Relaxed structures from a DFT study of interstitial C near the interface of amorphous HfO2 on amorphous InGaZn4O7

They can include metastable forms and reference structures, such as a clean host or a free molecule. Learned potentials proposed many of the starting structures, and made any amorphous part.

A periodic cell (CGa11Hf40In11O157Zn44, charge +2), relaxed in r2SCAN:
264
Lattice="11 0 0 0 11 0 0 0 26.5684" pbc="T T T"
O 4.497 8.586 0.109
O 0.004 6.828 0.44
O 2.99 6.471 0.705
O 7.056 9.042 0.709
O 9.99 9.151 0.865
In 1.419 2.323 1.036
Zn 7.392 7.078 1.009
In 8.496 10.646 0.955
O 6.234 5.496 1.262
O 2.017 10.002 1.3
Zn 6.031 1.687 1.383
Zn 3.048 8.403 1.482
O 5.187 10.904 1.455
O 1.331 4.33 1.579
Zn 4.518 6.001 1.935
Zn 0.293 10.191 2.037
Zn 10.156 7.531 2.084
Zn 3.433 0.046 2.231
O 7.947 1.243 2.186
O 10.931 1.338 2.205
Zn 5.894 9.188 2.377
O 5.481 3.128 2.54
O 2.676 1.803 2.591
Zn 6.967 4.317 2.674
O 8.419 7.05 2.675
O 8.924 3.988 2.761
O 4.487 7.857 2.778
Ga 9.31 2.221 2.879
Zn 1.541 5.181 3.288
O 3.533 5.478 3.595
O 0.141 6.518 3.603
In 3.821 3.225 3.734
O 10.632 9.369 3.724
O 6.991 9.936 3.763
Zn 1.04 1.855 3.883
O 3.967 10.606 4.07
In 9.001 5.678 4.151
Ga 3.836 7.171 4.444
Zn 5.76 0.221 4.453
O 1.804 3.557 4.489
O 2.309 8.332 4.508
O 9.97 1.84 4.621
O 7.039 4.878 4.61
Ga 0.494 7.983 4.682
Zn 10.145 10.903 4.816
Zn 7.924 8.83 4.894
O 5.049 2.067 5.061
O 1.286 0.284 5.179
Ga 2.745 10.023 5.229
Zn 6.399 3.353 5.512
O 8.268 7.182 5.682
O 5.111 7.41 5.716
O 10.031 4.962 5.865
Zn 1.034 4.683 5.978
Zn 6.515 6.101 6.149
O 8.855 10.303 6.131
Zn 9.562 3.071 6.17
O 2.281 6.061 6.415
O 0.066 7.983 6.46
O 5.993 10.854 6.467
Ga 1.179 1.358 6.712
Zn 4.668 1.335 6.801
O 7.773 2.409 6.758
Zn 5.335 8.996 6.806
O 5.337 4.496 6.899
O 3.299 9.465 6.921
Ga 7.688 0.498 6.97
O 0.461 3.009 6.958
In 9.485 6.587 7.33
O 2.852 1.116 7.442
Zn 10.293 9.555 7.423
Zn 3.683 5.277 7.487
Zn 1.968 7.628 7.583
O 0.004 0.362 7.719
O 7.623 5.529 7.964
In 6.569 3.661 8.45
O 6.362 8.343 8.367
O 5.232 2.02 8.538
Ga 2.661 10.444 8.493
O 10.683 5.577 8.738
O 7.726 0.272 8.774
Zn 0.653 3.9 8.757
O 9.424 8.372 8.752
O 1.373 9.115 8.768
O 2.609 4.133 8.92
O 3.496 6.919 8.885
Zn 3.309 2.347 9.235
Ga 0.21 0.938 9.47
Zn 4.644 8.359 9.485
Zn 5.746 0.532 9.637
In 6.734 6.463 9.61
O 4.185 10.246 9.614
O 2.015 0.758 9.845
O 10.669 2.615 9.838
In 7.731 9.344 9.801
O 5.347 4.897 10.039
Zn 8.26 1.367 10.435
O 7.364 3.128 10.424
In 10.952 8.947 10.351
O 10.09 10.873 10.404
In 3.287 5.512 10.454
Ga 10.273 5.927 10.471
O 8.422 6.129 10.882
O 6.06 7.997 10.876
O 4.06 2.089 11.06
O 0.556 7.102 11.069
O 6.906 10.978 11.104
Zn 5.566 3.349 11.366
O 8.939 8.857 11.509
In 3.305 10.992 11.54
Zn 8.405 4.282 11.649
O 10.401 4.569 11.739
Zn 10.756 2.647 11.792
O 1.566 9.783 11.918
O 2.268 4.598 12.08
O 3.705 6.876 12.126
Zn 2.067 7.95 12.177
Zn 9.371 10.635 12.246
O 9.071 1.614 12.297
Zn 2.731 2.683 12.405
Zn 8.264 7.385 12.547
Ga 5.155 7.955 12.568
O 4.68 9.738 12.588
Zn 6.348 10.779 12.938
O 1.007 1.834 12.988
Zn 0.568 5.457 13.064
O 5.128 4.007 13.161
O 6.512 7.026 13.435
O 3.686 0.945 13.472
O 8.164 4.118 13.58
Zn 3.493 5.154 13.578
Zn 1.012 10.884 13.682
O 6.521 1.612 13.774
O 1.35 7.141 13.779
Ga 8.246 2.283 13.854
O 9.509 6.683 13.891
O 10.18 9.997 13.877
Zn 6.455 5.083 13.988
Zn 10.708 8.145 14.304
O 7.123 9.585 14.28
O 2.947 3.229 14.416
O 10.924 4.293 14.644
Zn 4.047 10.271 14.606
Hf 4.79 2.237 14.664
O 4.476 8.237 14.75
O 2.14 9.755 14.884
Hf 1.126 2.717 14.985
O 9.277 1.538 15.184
Hf 9.262 5.269 15.332
O 3.098 5.786 15.393
Hf 2.533 7.737 15.409
Hf 8.698 10.345 15.352
Hf 6.468 7.846 15.52
O 0.939 0.896 15.631
O 7.242 5.903 15.621
O 4.732 0.704 16.028
O 5.123 3.789 16.012
O 8.425 8.363 16.113
O 0.597 7.974 16.155
O 8.185 3.777 16.251
O 7.491 0.476 16.532
O 10.194 10.032 16.616
O 1.827 3.332 16.826
Hf 1.261 10.298 16.853
Hf 3.39 4.645 17.043
O 5.336 6.56 17.008
O 5.835 9.102 17.014
O 9.782 6.04 17.138
Hf 8.706 2.065 17.208
O 2.838 8.786 17.196
Hf 6.57 4.718 17.355
Hf 10.035 8.063 17.43
Hf 5.809 0.061 17.649
O 1.925 0.687 18.102
O 10.236 3.512 18.066
Hf 4.411 7.934 18.163
O 10.13 1.044 18.305
O 7.218 2.867 18.329
O 2.928 6.203 18.262
Hf 0.903 2.305 18.506
O 4.849 4.25 18.474
O 0.238 9.435 18.654
O 7.649 5.85 18.762
O 8.7 8.678 18.912
O 7.476 0.286 18.993
O 4.686 9.878 18.971
Hf 9.546 5.103 19.15
O 5.05 1.492 19.219
O 2.28 3.763 19.272
O 0.295 6.874 19.34
Hf 9.345 10.612 19.544
O 5.587 7.389 19.784
Hf 1.853 5.677 20.029
Hf 4.151 3.222 20.058
Hf 7.623 7.596 20.194
Hf 7.169 1.978 20.282
Hf 1.023 8.756 20.328
O 8.597 3.657 20.383
O 0.615 1.984 20.536
O 2.76 7.612 20.522
O 2.351 10.295 20.583
Hf 4.308 10.972 20.552
O 10.942 4.65 20.7
O 8.949 1.117 20.839
O 9.022 6.417 20.875
O 5.87 3.428 21.091
O 3.616 5.09 21.09
O 10.848 10.349 21.098
O 3.291 1.653 21.239
O 8.31 9.491 21.31
O 6.141 0.486 21.402
Hf 9.982 2.73 21.521
Hf 4.637 7.39 21.581
Hf 1.538 0.682 21.855
O 4.689 9.416 21.872
O 6.687 7.88 22.091
O 10.933 8.027 22.054
O 1.436 5.988 22.244
Hf 10.286 5.873 22.357
O 7.795 2.506 22.64
Hf 6.6 9.952 22.605
O 5.557 5.85 22.667
Hf 9.78 9.83 22.83
Hf 6.579 4.12 22.887
O 10.8 1.285 22.965
O 1.967 3.454 23.12
Hf 3.242 4.909 23.106
O 1.726 9.763 23.083
O 10.294 3.937 23.188
O 8.205 5.518 23.28
O 3.512 7.2 23.337
Hf 1.505 7.736 23.435
O 8.208 10.908 23.561
O 4.711 3.507 23.68
O 2.17 1.069 23.883
O 8.745 8.29 23.852
Hf 7.051 7.079 24.065
O 5.62 0.68 24.16
Hf 0.624 2.682 24.334
O 10.947 6.675 24.341
O 6.043 8.913 24.426
Hf 7.449 1.541 24.49
O 10.769 9.58 24.687
Hf 3.946 1.95 24.847
O 2.533 5.574 24.926
O 7.317 3.61 24.959
Zn 9.051 4.644 25.018
Hf 1.762 10.392 25.062
O 9.483 1.704 25.328
O 5.592 6.13 25.252
O 2.157 8.4 25.275
Hf 3.876 7.139 25.5
Hf 9.913 7.94 25.614
O 3.613 0.035 25.704
O 10.822 4.072 25.721
O 2.244 2.833 25.793
O 8.313 6.644 25.804
O 0.367 0.905 25.981
Hf 5.523 10.201 26.017
C 10.018 0.856 26.093
O 7.117 0.541 26.231
Zn 5.937 4.363 26.237
O 5.104 2.585 26.316
Hf 1.199 5.384 26.474

A periodic cell (CGa11Hf40In11O157Zn44, charge +2), relaxed in r2SCAN:
264
Lattice="11 0 0 0 11 0 0 0 26.5684" pbc="T T T"
O 4.343 8.61 0.231
O 10.981 7.072 0.508
O 2.947 6.435 0.721
O 6.811 8.874 0.83
O 9.699 9.368 0.866
In 1.465 2.433 0.975
Zn 7.389 7.014 1.078
O 6.207 5.482 1.304
Zn 5.898 1.722 1.425
O 1.218 4.413 1.499
Zn 0.156 10.508 1.485
O 5.157 10.899 1.546
Zn 2.888 8.272 1.644
In 7.994 10.444 1.56
O 1.907 9.863 1.709
Zn 4.483 5.934 2.018
O 10.886 1.472 2.114
Zn 10.168 7.771 2.176
O 7.825 1.363 2.324
Zn 3.365 10.995 2.286
O 2.653 1.796 2.546
O 5.39 3.198 2.531
Zn 5.602 9.034 2.495
O 8.92 4.049 2.695
Zn 6.944 4.285 2.701
Ga 9.303 2.285 2.845
O 8.428 7.164 2.757
O 4.318 7.708 2.935
Zn 1.487 5.129 3.247
O 7.08 9.883 3.543
O 3.467 5.357 3.62
O 0.131 6.487 3.623
Zn 1.004 1.81 3.812
In 3.782 3.173 3.781
O 10.299 9.17 3.854
In 9.049 5.655 4.136
O 4.044 10.529 4.091
Zn 5.851 0.178 4.386
O 1.748 3.498 4.463
Zn 8.252 8.688 4.499
O 9.98 1.837 4.575
O 7.094 4.84 4.615
O 2.227 8.31 4.556
Ga 3.632 6.963 4.675
Ga 0.43 7.942 4.739
Zn 10.18 10.897 4.777
O 5.091 2.02 5.025
O 1.289 0.243 5.127
Ga 2.762 9.976 5.208
Zn 6.421 3.32 5.505
O 8.309 7.162 5.653
O 5.076 7.33 5.752
Zn 1.083 4.672 5.941
O 10.084 4.939 5.866
Zn 6.557 6.102 6.109
O 8.903 10.309 6.103
Zn 9.6 3.05 6.159
O 2.432 6.078 6.241
O 6.05 10.809 6.38
O 0.123 7.92 6.546
Ga 1.206 1.333 6.666
O 7.807 2.386 6.745
Zn 5.398 8.953 6.74
Zn 4.713 1.267 6.763
Ga 7.73 0.465 6.94
O 0.508 2.991 6.943
O 5.364 4.461 6.873
O 3.313 9.43 6.915
In 9.492 6.567 7.325
O 2.884 1.088 7.384
Zn 10.265 9.543 7.398
Zn 3.745 5.29 7.494
Zn 2.019 7.671 7.544
O 0.052 0.336 7.699
O 7.642 5.514 7.951
O 6.376 8.332 8.347
In 6.593 3.64 8.425
O 5.248 1.996 8.5
Ga 2.683 10.448 8.476
Zn 0.668 3.889 8.737
O 10.71 5.571 8.73
O 7.724 0.259 8.752
O 3.493 6.908 8.837
O 9.428 8.37 8.754
O 1.421 9.118 8.802
O 2.63 4.149 8.877
Zn 3.339 2.358 9.196
Ga 0.238 0.938 9.444
Zn 4.654 8.357 9.436
Zn 5.766 0.53 9.625
In 6.751 6.459 9.587
O 4.206 10.246 9.601
O 2.048 0.788 9.813
O 10.685 2.612 9.821
In 7.735 9.34 9.793
O 5.35 4.904 10.013
In 10.959 8.954 10.332
Zn 8.281 1.367 10.415
O 7.376 3.13 10.407
In 3.292 5.521 10.44
O 10.108 10.889 10.388
Ga 10.292 5.931 10.459
O 6.066 8 10.846
O 8.437 6.136 10.868
O 4.073 2.114 11.038
O 0.562 7.114 11.071
O 6.925 10.987 11.097
Zn 5.578 3.368 11.354
In 3.325 0.01 11.52
O 8.951 8.873 11.503
Zn 8.42 4.288 11.634
O 10.417 4.576 11.73
Zn 10.774 2.653 11.775
O 1.583 9.817 11.917
O 2.283 4.615 12.071
O 3.713 6.901 12.097
Zn 2.077 7.98 12.164
Zn 9.392 10.649 12.234
O 9.085 1.629 12.283
Zn 2.748 2.696 12.395
Zn 8.282 7.395 12.533
Ga 5.17 7.972 12.535
O 4.699 9.756 12.579
Zn 6.364 10.8 12.933
O 1.019 1.861 12.991
Zn 0.571 5.486 13.054
O 5.143 4.032 13.152
O 6.523 7.054 13.419
O 3.708 0.97 13.455
O 8.179 4.142 13.567
Zn 3.499 5.171 13.578
Zn 1.027 10.914 13.678
O 6.536 1.634 13.768
Ga 8.261 2.305 13.836
O 1.368 7.169 13.77
O 9.525 6.709 13.885
O 10.194 10.021 13.873
Zn 6.474 5.111 13.972
Zn 10.726 8.17 14.306
O 7.137 9.608 14.284
O 2.963 3.251 14.408
O 10.936 4.328 14.648
Zn 4.057 10.294 14.592
Hf 4.806 2.263 14.661
O 4.487 8.264 14.751
O 2.147 9.789 14.889
Hf 1.144 2.754 14.985
O 9.288 1.563 15.171
Hf 9.276 5.308 15.338
O 3.105 5.812 15.395
Hf 2.545 7.766 15.404
Hf 8.718 10.361 15.353
Hf 6.48 7.878 15.509
O 0.951 0.938 15.638
O 7.249 5.935 15.611
O 4.747 0.725 16.017
O 5.127 3.812 16.016
O 8.443 8.387 16.121
O 8.199 3.814 16.242
O 0.611 7.982 16.155
O 7.513 0.495 16.535
O 10.221 10.052 16.615
O 1.838 3.388 16.832
Hf 1.281 10.337 16.862
O 5.33 6.571 17.01
O 5.851 9.118 17.014
Hf 3.408 4.694 17.061
Hf 8.728 2.096 17.181
O 9.791 6.067 17.153
O 2.853 8.815 17.194
Hf 6.577 4.747 17.347
Hf 10.062 8.09 17.445
Hf 5.822 0.077 17.639
O 1.937 0.739 18.097
O 10.225 3.537 18.077
Hf 4.416 7.954 18.167
O 10.134 1.07 18.296
O 7.232 2.875 18.307
O 2.945 6.24 18.29
Hf 0.914 2.354 18.502
O 4.87 4.271 18.492
O 0.262 9.476 18.666
O 7.636 5.872 18.753
O 8.727 8.703 18.932
O 7.471 0.272 18.996
O 4.693 9.907 18.961
O 5.086 1.526 19.231
Hf 9.516 5.123 19.155
O 2.293 3.802 19.303
O 0.318 6.931 19.364
Hf 9.357 10.646 19.541
O 5.598 7.438 19.799
Hf 4.168 3.269 20.09
Hf 1.853 5.712 20.069
Hf 7.156 1.983 20.236
Hf 7.617 7.661 20.223
O 8.545 3.686 20.412
Hf 1.037 8.794 20.354
O 0.598 2.026 20.515
O 2.353 10.347 20.538
Hf 4.321 10.993 20.546
O 2.767 7.654 20.551
O 10.917 4.698 20.683
O 8.93 1.147 20.833
O 8.981 6.437 20.889
O 3.666 5.169 21.109
O 10.837 10.38 21.116
O 3.3 1.676 21.194
O 5.89 3.393 21.16
O 8.282 9.512 21.325
O 6.148 0.514 21.428
Hf 9.96 2.761 21.528
Hf 4.646 7.409 21.598
Hf 1.542 0.737 21.815
O 4.686 9.454 21.89
O 6.665 7.92 22.139
O 10.908 8.031 22.074
O 1.43 6.01 22.25
Hf 10.269 5.925 22.357
O 5.6 5.831 22.703
Hf 6.57 10.018 22.676
O 7.937 2.509 22.816
Hf 9.761 9.797 22.819
O 10.859 1.425 22.947
Hf 6.67 4.053 22.942
O 2.184 3.476 23.014
O 1.747 9.728 22.992
O 10.364 4.025 23.137
Hf 3.399 4.966 23.15
O 8.217 5.513 23.343
O 3.546 7.22 23.356
Hf 1.505 7.714 23.448
O 8.249 10.909 23.604
O 2.244 1.076 23.81
O 4.816 3.53 23.763
O 8.704 8.293 23.865
Hf 6.996 7.063 24.074
O 5.739 0.672 24.224
Hf 0.722 2.895 24.229
O 10.931 6.733 24.423
O 5.975 8.882 24.497
O 10.799 9.586 24.641
Hf 7.582 1.462 24.707
Hf 3.985 1.947 24.836
O 2.475 5.636 24.903
Hf 1.829 10.397 24.928
O 7.4 3.559 25.11
Zn 9.021 4.738 25.125
O 5.555 6.112 25.287
O 2.178 8.424 25.262
C 10.723 1.345 25.621
Hf 3.862 7.169 25.564
Hf 9.834 8.06 25.635
O 3.627 0.032 25.702
O 2.304 2.859 25.726
O 10.827 4.186 25.674
O 9.518 1.162 25.84
O 8.294 6.672 25.845
Hf 5.486 10.145 26.101
O 0.602 0.54 26.296
O 5.116 2.556 26.339
Zn 5.943 4.346 26.273
O 7.129 0.383 26.384
Hf 1.106 5.575 26.447

A periodic cell (CGa11Hf40In11O157Zn44, charge +3, net moment 1 μB), relaxed in r2SCAN:
264
Lattice="11 0 0 0 11 0 0 0 26.5684" pbc="T T T"
O 4.384 8.603 0.1
O 10.976 7.06 0.524
O 2.935 6.463 0.67
In 1.302 2.487 0.933
O 6.751 8.932 0.936
O 9.688 9.313 1.002
O 1.9 10.024 1.145
Zn 7.307 7.084 1.156
O 6.174 5.512 1.3
Zn 5.921 1.768 1.43
O 1.223 4.47 1.491
Zn 2.905 8.386 1.462
O 5.167 10.96 1.493
In 8.004 10.447 1.628
Zn 0.148 10.367 1.889
Zn 4.436 5.985 1.983
Zn 3.337 0.113 2.101
O 10.824 1.429 2.118
Zn 10.094 7.675 2.182
O 7.781 1.384 2.336
O 2.567 1.849 2.488
O 5.348 3.233 2.515
Zn 5.519 9.144 2.552
O 8.88 4.074 2.724
Zn 6.9 4.328 2.716
O 8.361 7.19 2.817
O 4.223 7.79 2.842
Ga 9.26 2.307 2.861
Zn 1.454 5.205 3.231
O 3.441 5.424 3.601
O 0.091 6.563 3.622
O 7.012 9.953 3.609
In 3.716 3.222 3.73
O 10.589 9.423 3.67
Zn 0.966 1.876 3.8
O 3.977 10.585 3.939
In 8.983 5.7 4.173
Zn 5.758 0.288 4.365
O 1.704 3.571 4.436
O 2.234 8.386 4.532
O 9.955 1.888 4.586
O 7.035 4.882 4.626
Ga 3.615 7.038 4.624
Ga 0.435 8.052 4.678
Zn 7.967 8.798 4.756
Zn 10.171 10.956 4.815
O 5.008 2.079 5.02
O 1.305 0.336 5.124
Ga 2.765 10.063 5.164
Zn 6.362 3.359 5.512
O 8.24 7.209 5.697
O 5.082 7.42 5.664
Zn 1.049 4.739 5.931
O 10.045 4.998 5.871
Zn 6.491 6.13 6.139
O 8.852 10.303 6.062
Zn 9.57 3.103 6.166
O 2.405 6.14 6.236
O 6.011 10.858 6.349
O 0.064 7.995 6.467
Ga 1.193 1.404 6.668
O 7.774 2.417 6.721
Zn 4.685 1.322 6.773
Zn 5.348 8.998 6.759
Ga 7.694 0.5 6.92
O 0.488 3.06 6.932
O 5.331 4.511 6.886
O 3.318 9.515 6.869
In 9.469 6.615 7.337
O 2.86 1.151 7.404
Zn 10.286 9.589 7.404
Zn 3.695 5.315 7.497
Zn 1.993 7.701 7.515
O 10.989 0.413 7.66
O 7.623 5.538 7.959
O 6.356 8.356 8.334
In 6.573 3.673 8.433
O 5.237 2.028 8.502
Ga 2.674 10.485 8.459
O 7.711 0.277 8.726
Zn 0.649 3.921 8.74
O 10.702 5.61 8.722
O 9.423 8.404 8.733
O 1.373 9.168 8.72
O 3.468 6.942 8.835
O 2.613 4.175 8.88
Zn 3.315 2.381 9.208
Ga 0.216 0.961 9.425
Zn 4.649 8.372 9.444
Zn 5.753 0.551 9.617
In 6.748 6.473 9.606
O 4.19 10.262 9.585
O 2.021 0.791 9.808
O 10.684 2.636 9.828
In 7.732 9.361 9.782
O 5.341 4.918 10.017
In 10.965 8.97 10.319
Zn 8.275 1.379 10.408
O 7.372 3.143 10.406
In 3.284 5.539 10.44
O 10.094 10.896 10.359
Ga 10.3 5.946 10.464
O 6.066 8.02 10.845
O 8.444 6.143 10.87
O 4.066 2.111 11.031
O 0.586 7.132 11.035
O 6.92 10.999 11.078
Zn 5.574 3.37 11.35
In 3.323 0.014 11.515
O 8.955 8.881 11.491
Zn 8.432 4.291 11.63
O 10.432 4.585 11.728
Zn 10.793 2.658 11.785
O 1.582 9.816 11.9
O 2.296 4.608 12.076
O 3.72 6.904 12.094
Zn 2.083 7.98 12.154
Zn 9.41 10.653 12.224
O 9.098 1.629 12.269
Zn 2.76 2.691 12.416
Zn 8.289 7.404 12.532
Ga 5.175 7.975 12.546
O 4.699 9.759 12.571
Zn 6.375 10.789 12.918
O 1.026 1.856 13.016
O 5.154 4.021 13.15
Zn 0.598 5.465 13.06
O 6.532 7.044 13.414
O 3.714 0.974 13.452
O 8.196 4.131 13.565
Zn 3.521 5.165 13.572
Zn 1.038 10.912 13.685
O 6.551 1.62 13.76
Ga 8.273 2.293 13.825
O 1.379 7.16 13.754
O 9.537 6.702 13.872
O 10.209 10.021 13.866
Zn 6.485 5.098 13.973
Zn 10.736 8.165 14.276
O 7.138 9.602 14.278
O 2.986 3.248 14.431
Zn 4.076 10.294 14.589
Hf 4.829 2.245 14.663
O 10.963 4.313 14.651
O 4.503 8.257 14.735
O 2.166 9.796 14.891
Hf 1.169 2.744 15.012
O 9.294 1.542 15.159
Hf 9.291 5.289 15.315
Hf 8.72 10.36 15.342
O 3.128 5.811 15.389
Hf 2.561 7.761 15.384
Hf 6.488 7.859 15.507
O 7.265 5.918 15.609
O 0.96 0.94 15.7
O 4.772 0.703 16.019
O 5.171 3.797 16.005
O 0.621 7.995 16.125
O 8.445 8.374 16.099
O 8.23 3.797 16.248
O 7.531 0.479 16.553
O 10.213 10.048 16.618
O 1.89 3.35 16.861
Hf 1.286 10.298 16.865
Hf 3.452 4.669 17.033
O 5.351 6.538 17.017
O 5.858 9.085 17.029
O 9.815 6.043 17.125
Hf 8.764 2.078 17.177
O 2.869 8.757 17.192
Hf 6.616 4.721 17.352
Hf 10.053 8.063 17.395
Hf 5.836 0.046 17.652
O 10.281 3.515 18.076
O 1.95 0.647 18.173
Hf 4.434 7.913 18.178
O 10.155 1.046 18.312
O 7.264 2.833 18.308
O 2.978 6.178 18.308
Hf 0.944 2.294 18.519
O 4.898 4.229 18.479
O 0.296 9.384 18.628
O 7.693 5.838 18.762
O 8.759 8.65 18.92
O 7.483 0.215 19.015
O 4.671 9.873 18.976
O 5.111 1.472 19.23
Hf 9.587 5.099 19.156
O 2.313 3.729 19.337
O 0.335 6.805 19.357
Hf 9.377 10.595 19.53
O 5.642 7.413 19.814
Hf 4.207 3.202 20.061
Hf 1.898 5.632 20.069
Hf 7.201 1.945 20.236
Hf 7.673 7.61 20.225
Hf 1.05 8.686 20.313
O 8.608 3.633 20.393
O 0.612 1.986 20.551
O 2.794 7.561 20.571
Hf 4.352 10.939 20.584
O 10.937 4.637 20.75
O 8.968 1.093 20.846
O 2.412 10.174 20.801
O 9.016 6.375 20.909
O 10.899 10.331 21.035
O 5.925 3.36 21.14
O 3.689 5.07 21.126
O 3.304 1.621 21.168
O 8.402 9.49 21.33
O 6.169 0.482 21.423
Hf 9.964 2.716 21.565
Hf 4.713 7.375 21.62
Hf 1.552 0.689 21.819
O 4.749 9.397 21.925
O 10.995 7.917 21.995
O 6.773 7.898 22.147
O 1.483 5.901 22.307
Hf 10.304 5.873 22.367
O 5.674 5.833 22.687
Hf 6.664 9.984 22.652
O 7.976 2.534 22.771
Hf 9.886 9.908 22.812
Hf 6.659 4.06 22.917
O 10.874 1.263 22.984
O 2.111 3.348 23.085
Hf 3.309 4.873 23.122
O 10.421 3.911 23.234
O 1.135 9.709 23.334
O 8.334 5.515 23.398
O 3.571 7.213 23.364
Hf 1.523 7.659 23.455
O 8.274 10.927 23.521
O 4.811 3.493 23.704
O 2.355 0.904 23.806
O 8.968 8.347 23.86
Hf 7.136 7.083 24.108
O 5.759 0.588 24.223
Hf 0.786 2.626 24.326
O 0 6.752 24.492
O 6.153 8.885 24.489
Hf 7.592 1.454 24.674
Hf 4.064 1.904 24.828
Zn 9.219 4.311 24.866
O 2.522 5.588 24.896
O 7.43 3.565 25.05
O 10.432 10.236 25.169
Hf 1.894 10.401 25.206
O 5.645 6.12 25.259
O 2.133 8.387 25.283
O 9.559 1.429 25.369
Hf 3.915 7.111 25.507
O 3.714 0.027 25.744
O 2.417 2.755 25.744
O 10.973 3.994 25.741
Hf 9.823 8.126 25.741
C 10.322 0.463 25.823
O 8.239 6.992 25.939
O 0.632 0.956 25.953
Hf 5.594 10.14 26.076
O 7.299 0.298 26.335
O 5.288 2.526 26.272
Zn 6.03 4.365 26.263
Hf 1.119 5.597 26.407
